{"compound": "Zr4AsN2S", "space_group": "P-6m2", "system": "(11-20) surface plane, 5.1 Å film", "method": "DFT-LDA", "density of states within about 0.2 eV of the Fermi level [states/eV per atom]": 0.403}
{"compound": "FrRbO4", "space_group": "C2/m", "system": "(010) surface, 4.3 Å film", "method": "r²SCAN", "density of states within about 0.2 eV of the Fermi level [states/eV per atom]": 1.934}
{"compound": "Ti5As2S", "space_group": "Pbam", "system": "(0 1 0) surface plane, 15.1 Å film", "method": "r²SCAN", "density of states within about 0.2 eV of the Fermi level [states/eV per atom]": 0.704}
{"compound": "AlRu2Sc3", "space_group": "P4/mmm", "system": "(1 1 0) surface plane, 4.6 Å film", "method": "SOGGA", "remark": "doubtful", "density of states within about 0.2 eV of the Fermi level [states/eV per atom]": 0.648}
{"compound": "VPd3", "space_group": "Pm-3m", "system": "(111) surface, 8.9 Å film", "method": "GGA-PBEsol", "remark": "doubtful: the cell isn't fully relaxed", "density of states within about 0.2 eV of the Fermi level [states/eV per atom]": 1.097, "spin polarisation near the Fermi level [%]": 71.42, "largest spin moment on one atom [μB]": 1.075}
{"compound": "InAg2Mg", "space_group": "Fm-3m", "system": "(1 1 0) surface plane, 9.4 Å film", "method": "MS-B86bl", "density of states within about 0.2 eV of the Fermi level [states/eV per atom]": 0.282}
{"compound": "Zn3Au4Ni", "space_group": "P4/mmm", "system": "(1 1 0) surface plane, 11.1 Å film", "method": "r²SCAN", "density of states within about 0.2 eV of the Fermi level [states/eV per atom]": 0.372}
{"compound": "YGe3", "space_group": "Cmcm", "system": "(110) surface, 3.9 Å film", "method": "HISS", "density of states within about 0.2 eV of the Fermi level [states/eV per atom]": 0.396}
{"compound": "RhLaGe", "space_group": "I41md", "method": "rev-vdW-DF2", "density of states within about 0.2 eV of the Fermi level [states/eV per atom]": 0.614}
{"compound": "FeNbGe2", "space_group": "P4/nmm", "system": "(100) surface, 7.2 Å film", "method": "r²SCAN", "density of states within about 0.2 eV of the Fermi level [states/eV per atom]": 0.516, "spin polarisation near the Fermi level [%]": -7.79, "largest spin moment on one atom [μB]": 2.972}
{"compound": "Co7V3", "space_group": "C2/m", "method": "GGA-PBEsol", "density of states within about 0.2 eV of the Fermi level [states/eV per atom]": 0.956}
{"compound": "SnAg", "space_group": "I4/m", "system": "(1 0 0) surface plane, 10.6 Å film", "method": "r²SCAN", "density of states within about 0.2 eV of the Fermi level [states/eV per atom]": 0.434}
{"compound": "Ni3Pd", "space_group": "R-3m", "system": "(10-10) surface plane, 5.2 Å film", "method": "GGA-PBEsol", "density of states within about 0.2 eV of the Fermi level [states/eV per atom]": 1.747, "spin polarisation near the Fermi level [%]": -76.17, "largest spin moment on one atom [μB]": 0.858}
{"compound": "Al4Si", "space_group": "I4/m", "system": "(1 0 1) surface plane, 13.5 Å film", "method": "TM", "remark": "doubtful", "density of states within about 0.2 eV of the Fermi level [states/eV per atom]": 0.364}
{"compound": "AuTa", "space_group": "P4/mmm", "method": "HSE12s", "density of states within about 0.2 eV of the Fermi level [states/eV per atom]": 0.529, "mean Fermi velocity [10⁵ m/s]": 7.512}
{"compound": "In2Te", "space_group": "Cmcm", "method": "GGA-PBEsol", "density of states within about 0.2 eV of the Fermi level [states/eV per atom]": 0.412}
{"compound": "PdCo6Fe", "space_group": "P3m1", "system": "(11-20) surface plane, 6.3 Å film", "method": "HSE", "remark": "doubtful: the run may have ended in a false, metastable or unconverged electronic or spin state", "density of states within about 0.2 eV of the Fermi level [states/eV per atom]": 0.204, "spin polarisation near the Fermi level [%]": -1.46}
{"compound": "CrIr2Rh", "space_group": "I4/mmm", "system": "(100) surface, 5.7 Å film", "method": "DFT-LDA", "density of states within about 0.2 eV of the Fermi level [states/eV per atom]": 1.360, "spin polarisation near the Fermi level [%]": 9.06, "largest spin moment on one atom [μB]": 2.547}
{"compound": "AuPdMg3", "space_group": "Cmcm", "system": "(0 1 0) surface plane, 7.9 Å film", "method": "r2SCAN+rVV10", "remark": "doubtful", "density of states within about 0.2 eV of the Fermi level [states/eV per atom]": 0.268}
{"compound": "Ba4AsP", "space_group": "P4/mmm", "system": "(1 0 1) surface plane, 13.2 Å film", "method": "r²SCAN", "density of states within about 0.2 eV of the Fermi level [states/eV per atom]": 0.694}
{"compound": "CuIrHfSc", "space_group": "F-43m", "system": "(1 1 0) surface plane, 4.5 Å film", "method": "vdW-DF-cx", "density of states within about 0.2 eV of the Fermi level [states/eV per atom]": 0.898}
{"compound": "Hf3Ni2Zn9", "space_group": "Immm", "system": "(001) surface, 10.9 Å film", "method": "vdW-DF", "density of states within about 0.2 eV of the Fermi level [states/eV per atom]": 0.613}
{"compound": "Al5CuNi3Ir", "space_group": "P4mm", "system": "(1 1 0) surface plane, 6.2 Å film", "method": "GGA-PBEsol", "density of states within about 0.2 eV of the Fermi level [states/eV per atom]": 0.464}
{"compound": "FeCo2Ni", "space_group": "P4mm", "method": "HISS", "density of states within about 0.2 eV of the Fermi level [states/eV per atom]": 0.302, "spin polarisation near the Fermi level [%]": -38.94, "largest spin moment on one atom [μB]": 3.189}